First-principles data

orthorhombic Ge2ZrSiO6 in Pmm2, #25 was studied in MACE-MPA-0 (machine-learned potential), where its ΔEf equals -2.16 eV atom⁻¹.
Within DFT-PBE, RhCu in P-6m2 is found to have a ΔEf of 0.08 eV atom⁻¹.